Calculated properties

DFT (PBEsol) predicts that an uncharged 180° domain wall in a CuInP2S6-type monolayer of CuSbP2S6 (started between two rows of mobile ions, two walls per 4 cells) (remark: not checked against measurements; the wall may be at a saddle, and functionals differ widely) has a wall line energy γ<sub>DW</sub> (negative values indicate a preference for stripes) of -4.85 meV/Å, a domain-wall width from the steepest row-to-row gradient of 5.6 Å and a polar displacement ratio u<sub>max</sub>/u<sub>0</sub> (peak between walls over uniform layer) of 0.97.
r2SCAN+rVV10 gives an uncharged 180° domain wall in an SnS-type monolayer of Pb2STe (Pb and S above, Pb and Te below) (started on a row with a lower metal, two walls per 6 cells) (remark: not checked against measurements; the wall may be at a saddle, and functionals differ widely) a wall line energy γ<sub>DW</sub> (negative values indicate a preference for stripes) of 19.46 meV/Å and a polar displacement ratio u<sub>max</sub>/u<sub>0</sub> (peak between walls over uniform layer) of 0.99.
r2SCAN+rVV10 predicts that an uncharged 180° domain wall in an NbOI2-type monolayer of NbOClI (Cl above, I below) (started between two pairs of chains, two walls per 2 cells) (remark: not checked against measurements; the wall may be at a saddle, and functionals differ widely) has a wall line energy γ<sub>DW</sub> (negative values indicate a preference for stripes) of 0.00 meV/Å and a polar displacement ratio u<sub>max</sub>/u<sub>0</sub> (peak between walls over uniform layer) of 0.99.
r2SCAN+rVV10 gives a neutral 180° wall between polar domains in SnS-structured monolayer PbGeSe<sub>2</sub> (top Ge–Se, bottom Pb–Se) (walls begun at an upper-metal row, 6 cells per period with two walls) (remark: not checked against measurements; the wall may be at a saddle, and functionals differ widely) a wall line energy γ<sub>DW</sub> (negative values indicate a preference for stripes) of 70.46 meV/Å and a polar displacement ratio u<sub>max</sub>/u<sub>0</sub> (peak between walls over uniform layer) of 1.14.